Simulation summary

Compound; Case; Method; Remark; Result
(101)-oriented α-cristobalite SiO2 with a single-silanol surface concentration of 4.9 × 10¹⁴ cm⁻²; "Ta atom (in a molecule with no bond to the surface; bonded to 5 N) of intact adsorbed Ta(NMe2)5, surface coverage 0.61 nm⁻²"; r2SCAN+rVV10; at best metastable, as a reacted form is lower; "Ta-N bond length (min) 1.96 Å; maximum Ta–N bond length 2.10 Å; height h above the top non-H atom of the adsorbate-free slab 3.5 Å"
distorted form of the adsorbate-free c-TaN(100) surface; "surface Ta atom (bonded to 4 N, and to Cl of the adsorbate; 0.7 Å below the adsorbate-free surface's top heavy atom) beside reacted SiCl2 (split into ClSi (on N and Ta) and Cl (on Ta)), surface coverage 0.65 nm⁻²"; r2SCAN+rVV10; "the thin slab distorts; the surface is metastable, as it has a lower form; includes a rearrangement of the slab; other products may be lower"; "Ta-N bond length (min) 2.17 Å; maximum Ta–N bond length 2.33 Å; distance from surface Ta to the bonded Cl atom of the adsorbate 2.62 Å"